First-principles data

When Si: the Si(001) surface with 1 C, 2 Cl and 1 Si added, structure 68f52f is calculated with PBEsol, the E − E_initial is -2.54 eV.
We ran PBEsol on HfO2: polar orthorhombic HfO2 with 1 N, 1 Zr and 3 H added, and 1 Hf and 1 O removed, in charge state +2, structure 4a4cb0 and found that its E − E_initial is -0.12 eV.
We ran PBEsol on SiO2: α-quartz with 1 N and 1 O added, structure a8b9a8 and found that its E − E_initial is -0.64 eV.
When TiN: the TiN(001) surface with 1 N, 1 Si and 1 Ti added, structure aa2dc4 is calculated with r2SCAN, the E − E_initial is -4.41 eV.
We ran r2SCAN on AlN: AlN with 1 C and 2 O added, and 2 N removed, in charge state −2, structure 2636e6 and found that its E − E_initial is -0.67 eV.
We ran PBEsol on MoS2: monolayer MoS2 with 1 Cl and 1 H added, and 1 S removed, structure 472f86 and found that its E − E_initial is -0.29 eV.
When Ru: the Ru(0001) surface with 3 N and 2 H added, structure d7dfcb is calculated with PBEsol, the E − E_initial is -1.29 eV.
When MoSe2: monolayer MoSe2 with 1 C, 1 O and 1 H added, and 1 Se removed, structure 67d259 is calculated with PBEsol, the E − E_initial is 0.84 eV.
We ran PBEsol on Cu: the Cu(111) surface with 1 Cu, 2 O and 1 S added, structure d2eada and found that its E − E_initial is -0.48 eV.
We ran PBEsol on ZrO2: monoclinic ZrO2 with 2 Cl and 1 F added, and 2 O removed, in charge state +1, structure 3c6076 and found that its E − E_initial is -1.96 eV.
When In2O3: In2O3 with 2 F and 1 H added, in charge state −1, structure 496e74 is calculated with r2SCAN, the E − E_initial is -0.07 eV.
We ran PBEsol on GaN: GaN with 2 N added, in charge state +1, structure cc2645 and found that its E − E_initial is 0.35 eV.